DFT results

aluminum telluride (AlTe) [P6_3/mmc] by PET-OMat-S (machine-learned potential) => volume 25.3 Å3/atom
Nb3TaTiMo2 intermetallic [R3m], 1/1 superlattice by r²SCAN+D3(BJ) => volume 16.8 Å3/atom
vanadium cobalt germanide (VCoGe2) [P4/nmm] by PET-OMat-S (machine-learned potential) => volume 13.7 Å3/atom
LaScPd2InGa [P2/c], 2/2 superlattice by r2SCAN => volume 21.3 Å3/atom